Calculated properties

[GGA-PBEsol] silica (Cc), Sb_Si center (site 2 of 2), 1 in every 12 substituted: ΔE_sub = 6.26 eV